Simulation summary

crystal & symmetry & case & method & remark & result \\
\hline
Al$_2$Cr & I4$_1$/amd, #141 & - & HISS & - & electronic DOS in a window of about ±0.4 eV centered on the Fermi energy 0.301 states/eV per atom; spin polarization near the Fermi level -28.89 %; largest local spin magnetic moment μ$_{spin}$ 3.664 Bohr magnetons \\
Sr2Mg4InGe3 & P-4m2 & - & DFT-PBEsol & - & electronic DOS in a window of about ±0.4 eV centered on the Fermi energy 0.255 states/eV per atom \\
orthorhombic tungsten diphosphide & - & Sn incorporated on the P sublattice (SnP) (4-fold site), 1 in 24 & DFT (LDA) & - & electronic DOS in a window of about ±0.4 eV centered on the Fermi energy 0.225 states/eV per atom \\
Cu$_3$Pt$_5$ & R-3m, #166 & - & AM05 & - & electronic DOS in a window of about ±0.4 eV centered on the Fermi energy 0.787 states/eV per atom \\
La$_6$NO$_5$ & C2/m, #12 & (010)-oriented surface, 5.4 Å film & DFT-PBEsol & - & electronic DOS in a window of about ±0.2 eV centered on the Fermi energy 0.732 states/eV per atom \\
vanadyl molybdate & P4/n, #85 & W incorporated on the Mo sublattice ($\mathrm{W_{Mo}}$), 1 in 4 & DFT-r2SCAN & doubtful & total spin moment per cell 4 Bohr magnetons \\
Hf5TiNbN7 & R3m & - & r²SCAN+SOC & - & electronic DOS in a window of about ±0.4 eV centered on the Fermi energy 0.336 states/eV per atom \\
Ti2SiO6 & Cc & - & optB88-vdW & - & theoretical energy gap 3.7 eV \\